RhPt (I4$_1$/amd) | HISS | average DOS within approximately ±0.2 eV of the Fermi level: 1.012 states/eV per atom | average Fermi velocity: 4.835 10⁵ m/s
In$_2$ZrF$_6$ (P$\bar{3}$m1) | HSE06+BSE | binding energy E$_{bind}$ of the lowest momentum-direct exciton: 0.772 eV | optical gap (lowest bright exciton): 3.579 eV | refractive index at 589 nm including excitonic effects: 2.224
Ga$_3$PSb$_2$ (P3m1), +4.5% shear deformation between [0001] and [11$\bar{2}$0] | OFR2 | calculated E$_g$: 0.00 eV
Ta2PtCu3 (R-3m), on the lattice of Ta2PtAl3 | DFT-PBEsol | average DOS within approximately ±0.2 eV of the Fermi level: 1.166 states/eV per atom
Na$_3$Ag$_3$Sb$_2$ (R$\bar{3}$m) | rev-vdW-DF2 | volume per atom: 26.1 Å³/atom
ScPdAu (I4mm) | PET-MAD-S 1.6 (machine-learned potential) | ω$_{max}$(Γ) of the simulation cell: 239.0 cm⁻¹
CV$_2$ (P$\bar{3}$m1), uniaxial [11$\bar{2}$0] strain of -1.2% | DFT-r2SCAN | strain averaged over the two transverse directions: 0.294 %
RbAgS (P$\bar{6}$m2) | DFT-PBEsol | formation enthalpy: -0.65 eV atom⁻¹